Relaxed structures from a DFT study of the reaction Ru(CH3)Cp(CO)2* → RuCp(CO)2* + CH3* on Ru(0001) precovered with 10.1 H per nm²

They can include metastable forms and reference structures, such as a clean host or a free molecule. Learned potentials proposed many of the starting structures, and made any amorphous part.

A slab (H16Ru100), relaxed in rev-vdW-DF2 with the first 50 atoms held:
116
Lattice="13.5531 0 0 -6.7765 11.7373 0 0 0 25" pbc="T T F"
Ru 0 1.565 6
Ru 2.711 1.565 6
Ru 5.421 1.565 6
Ru 8.132 1.565 6
Ru 10.842 1.565 6
Ru -1.355 3.912 6
Ru 1.355 3.912 6
Ru 4.066 3.912 6
Ru 6.777 3.912 6
Ru 9.487 3.912 6
Ru -2.711 6.26 6
Ru 0 6.26 6
Ru 2.711 6.26 6
Ru 5.421 6.26 6
Ru 8.132 6.26 6
Ru -4.066 8.607 6
Ru -1.355 8.607 6
Ru 1.355 8.607 6
Ru 4.066 8.607 6
Ru 6.776 8.607 6
Ru -5.421 10.955 6
Ru -2.711 10.955 6
Ru 0 10.955 6
Ru 2.711 10.955 6
Ru 5.421 10.955 6
Ru 1.355 0.782 8.138
Ru 4.066 0.782 8.138
Ru 6.777 0.782 8.138
Ru 9.487 0.782 8.138
Ru 12.198 0.782 8.138
Ru 0 3.13 8.138
Ru 2.711 3.13 8.138
Ru 5.421 3.13 8.138
Ru 8.132 3.13 8.138
Ru 10.843 3.13 8.138
Ru -1.355 5.477 8.138
Ru 1.355 5.477 8.138
Ru 4.066 5.477 8.138
Ru 6.777 5.477 8.138
Ru 9.487 5.477 8.138
Ru -2.711 7.825 8.138
Ru 0 7.825 8.138
Ru 2.711 7.825 8.138
Ru 5.421 7.825 8.138
Ru 8.132 7.825 8.138
Ru -4.066 10.172 8.138
Ru -1.355 10.172 8.138
Ru 1.355 10.172 8.138
Ru 4.066 10.172 8.138
Ru 6.777 10.172 8.138
Ru 0.003 1.561 10.271
Ru 2.71 1.566 10.263
Ru 5.424 1.565 10.271
Ru 8.135 1.564 10.27
Ru 10.849 1.563 10.262
Ru -1.353 3.909 10.262
Ru 1.355 3.911 10.264
Ru 4.066 3.913 10.267
Ru 6.777 3.912 10.269
Ru 9.487 3.912 10.269
Ru -2.708 6.259 10.256
Ru 0.001 6.261 10.259
Ru 2.71 6.261 10.263
Ru 5.421 6.262 10.258
Ru 8.132 6.261 10.257
Ru -4.068 8.611 10.267
Ru -1.356 8.606 10.269
Ru 1.359 8.603 10.263
Ru 4.073 8.61 10.261
Ru 6.776 8.608 10.27
Ru 5.423 10.947 10.262
Ru -5.426 10.952 10.251
Ru -2.71 10.953 10.264
Ru 0.003 10.953 10.268
Ru 2.715 10.952 10.257
Ru 1.361 0.744 12.342
Ru 12.203 0.743 12.346
Ru 2.749 7.841 12.346
Ru 5.42 7.834 12.326
Ru 8.127 7.827 12.327
Ru -4.096 10.179 12.34
Ru 4.072 10.169 12.323
Ru 6.777 10.171 12.323
Ru 4.05 0.77 12.361
Ru 6.778 0.784 12.394
Ru 9.51 0.752 12.363
Ru -0.001 3.107 12.394
Ru 2.715 3.104 12.391
Ru 5.427 3.13 12.391
Ru 8.132 3.128 12.392
Ru 10.841 3.107 12.392
Ru -1.372 5.488 12.386
Ru 1.376 5.488 12.389
Ru 4.08 5.507 12.362
Ru 6.777 5.517 12.361
Ru 9.472 5.51 12.364
Ru -2.751 7.821 12.368
Ru 0.019 7.838 12.393
Ru -1.372 10.182 12.392
Ru 1.39 10.168 12.363
H 1.349 2.321 13.422
H 4.044 2.34 13.434
H 9.508 2.335 13.426
H 12.197 2.322 13.425
H 6.778 2.352 13.442
H -2.714 4.713 13.41
H -0.002 4.698 13.403
H 2.711 4.712 13.414
H 5.426 4.753 13.421
H 8.131 4.752 13.421
H -1.372 7.04 13.412
H 1.376 7.056 13.422
H -2.763 9.383 13.417
H 0.014 9.381 13.419
H -1.376 11.723 13.434
H 1.402 11.707 13.429
